Simulation summary

1. Cu6MoTi2 [P6/mmm, #191]: MS2 DOS near EF (about ±0.2 eV) 0.407 states/eV per atom
2. Rb2SeCl6 [Fm-3m, #225]: HSE06 hybrid DFT ΔHf -1.14 eV/atom
3. In4NP3 [Cm, #8]: GGA-PBEsol volume 22.6 Å3/atom
4. ScZrNi4Ga2 [P-6m2]: MACE-MPA-0 (machine-learned potential) GH 58.23 GPa, Young's modulus E in the Hill approximation 152.4 GPa, elastic modulus C11 221.5 GPa, elastic modulus C12 105.8 GPa, elastic modulus C13 84.28 GPa, elastic modulus C33 204.9 GPa